Simulation summary

CaIn2Te4 (space group Cccm); r2SCAN+rVV10; modulus of the indium nuclear quadrupole coupling e²Qq/h: 82.5 MHz; highest pure quadrupole resonance frequency of indium: 12.9 MHz
Ba-Sc-Pt-Zn compound BaScPt2Zn (space group I-4m2); r2SCAN meta-GGA; modulus of the scandium nuclear quadrupole coupling e²Qq/h: 11.1 MHz; highest pure quadrupole resonance frequency of scandium: 2.38 MHz; EFG tensor eigenvalue Vzz for Zn: 1.44 ×10²¹ V/m²; electric field gradient asymmetry η at the zinc nucleus: 0.00; modulus of the zinc nuclear quadrupole coupling e²Qq/h: 4.25 MHz; highest pure quadrupole resonance frequency of zinc: 1.27 MHz
scandium bismuth arsenide Sc5Bi2As2 (space group Cmce); r2SCAN meta-GGA; modulus of the arsenic nuclear quadrupole coupling e²Qq/h: 15.2 MHz; highest pure quadrupole resonance frequency of arsenic: 7.63 MHz
Hf2TiNiPd3As4 (space group Pm); r2SCAN meta-GGA; modulus of the nickel nuclear quadrupole coupling e²Qq/h: 3.92 MHz; highest pure quadrupole resonance frequency of nickel: 2.00 MHz
CuCr(PO4)2 (space group P2_1/m); r2SCAN+U; modulus of the chromium nuclear quadrupole coupling e²Qq/h: 37.4 MHz; highest pure quadrupole resonance frequency of chromium: 21.4 MHz
K2Sr(SeO4)2 (space group R-3m); r2SCAN meta-GGA; modulus of the strontium nuclear quadrupole coupling e²Qq/h: 67.0 MHz; highest pure quadrupole resonance frequency of strontium: 11.2 MHz; EFG tensor eigenvalue Vzz for Se: -0.54 ×10²¹ V/m²; electric field gradient asymmetry η at the selenium nucleus: 0.00
Ba-Zn-Sn compound BaZn2Sn2 (space group I4/mmm); r2SCAN meta-GGA; modulus of the zinc nuclear quadrupole coupling e²Qq/h: 6.26 MHz; highest pure quadrupole resonance frequency of zinc: 1.88 MHz; EFG tensor eigenvalue Vzz for Sn: 10.6 ×10²¹ V/m²; electric field gradient asymmetry η at the tin nucleus: 0.00
SrCeCuSe2S (space group Cmcm); r2SCAN+rVV10; modulus of the copper nuclear quadrupole coupling e²Qq/h: 4.50 MHz; highest pure quadrupole resonance frequency of copper: 2.26 MHz; EFG tensor eigenvalue Vzz for Se: 11.1 ×10²¹ V/m²; electric field gradient asymmetry η at the selenium nucleus: 0.26; EFG tensor eigenvalue Vzz for S: 6.09 ×10²¹ V/m²; electric field gradient asymmetry η at the sulfur nucleus: 0.74
CsCo2PuBr8 (space group R-3); r2SCAN+U; modulus of the cobalt nuclear quadrupole coupling e²Qq/h: 6.62 MHz; highest pure quadrupole resonance frequency of cobalt: 1.42 MHz
aluminum chromium tungsten oxide AlCrW2O8 (space group P2/c); r2SCAN+U; modulus of the chromium nuclear quadrupole coupling e²Qq/h: 9.02 MHz; highest pure quadrupole resonance frequency of chromium: 4.59 MHz; EFG tensor eigenvalue Vzz for W: 10.7 ×10²¹ V/m²; electric field gradient asymmetry η at the tungsten nucleus: 0.30
calcium aluminum telluride CaAl2Te4 (space group Cccm); r2SCAN+rVV10; modulus of the aluminum nuclear quadrupole coupling e²Qq/h: 1.64 MHz; highest pure quadrupole resonance frequency of aluminum: 0.459 MHz
Tl2FeCrF6 (space group I4/mmm); r2SCAN+U; modulus of the chromium nuclear quadrupole coupling e²Qq/h: 13.1 MHz; highest pure quadrupole resonance frequency of chromium: 6.56 MHz
LaRu2SiP (space group I4mm); r2SCAN meta-GGA; modulus of the ruthenium nuclear quadrupole coupling e²Qq/h: 29.5 MHz; highest pure quadrupole resonance frequency of ruthenium: 8.71 MHz; EFG tensor eigenvalue Vzz for Si: 3.89 ×10²¹ V/m²; electric field gradient asymmetry η at the silicon nucleus: 0.00; EFG tensor eigenvalue Vzz for P: 3.32 ×10²¹ V/m²; electric field gradient asymmetry η at the phosphorus nucleus: 0.00
Ca-La-Au compound CaLaAu3 (space group Cmcm); r2SCAN meta-GGA; modulus of the lanthanum nuclear quadrupole coupling e²Qq/h: 18.2 MHz; highest pure quadrupole resonance frequency of lanthanum: 3.76 MHz
calcium nickel phosphide Ca2Ni2P (space group C2/c); r2SCAN meta-GGA; modulus of the nickel nuclear quadrupole coupling e²Qq/h: 20.2 MHz; highest pure quadrupole resonance frequency of nickel: 10.8 MHz; EFG tensor eigenvalue Vzz for P: -1.98 ×10²¹ V/m²; electric field gradient asymmetry η at the phosphorus nucleus: 0.56
SrAlGe3 (space group I4mm); r2SCAN meta-GGA; modulus of the aluminum nuclear quadrupole coupling e²Qq/h: 1.41 MHz; highest pure quadrupole resonance frequency of aluminum: 0.422 MHz